Simulation summary

At the HSE06 on r2SCAN geometries level, an O atom (bonded to 1 In and 2 Ga; 3.01 Å from the defect) at interstitial H (charge +1; as a hydroxyl; nearest metals Ga at 2.4 Å, In at 2.6 Å, In at 2.7 Å, In at 3.0 Å and Ga at 3.1 Å) in amorphous In-Ga oxide (In:Ga = 1:2) (remark: such values missed their lab check; a learned potential made the glass) shows a quadrupole coupling C_Q of ¹⁷O of 4.83 MHz.
According to LAK ΔSCF on r2SCAN geometries, a Ga atom (neighbours O at 1.81, 1.84, 1.88 and 1.98 Å; nearest metal Zn at 2.82 Å; 2.61 Å from the defect) at interstitial H (charge +1; as a hydroxyl; nearest metals Ga at 2.5 Å, Ga at 2.6 Å, Ga at 2.6 Å, Ga at 3.1 Å and Ga at 3.2 Å) in amorphous oxide with a metal composition of In:Ga:Zn = 1:4:1 (remark: not checked against measurements; a learned potential made the glass; without the cell's charged background, about 0.2 eV higher per unit of positive charge) has a core-level Ga 2p binding-energy shift (relative to its element's mean in the defect-free film) of 0.49 eV.
According to DFT-HSE06, Nb on Hf's site next to a vacancy of O in monoclinic HfO2 (P21/c) (in its lowest form at each charge) (remark: the supercell may bias an open shell's anisotropy; not checked against measurements) has a lowest principal value of the elastic dipole (positive if it expands the crystal) (charge 0) of -5.7 eV, a middle principal value of the elastic dipole (positive if it expands the crystal) (charge 0) of -3.5 eV and a highest principal value of the elastic dipole (positive if it expands the crystal) (charge 0) of -2.7 eV.
At the optB88-vdW//rev-vdW-DF2 level, SiI2 on Si-precovered (15.6 nm⁻²), Si-terminated NbSi2(10-12) (periodic surface cell of 1.53 square nanometres) (remark: the same calculation in rev-vdW-DF2 missed its lab check on clean surfaces; the surface itself rearranges; the layer rearranges into a lower form than its reference; an adsorbed state may be short-lived; the layer has a lower arrangement that the search missed; the layer is metastable) shows an adsorption energy (negative if bound) of -2.93 eV.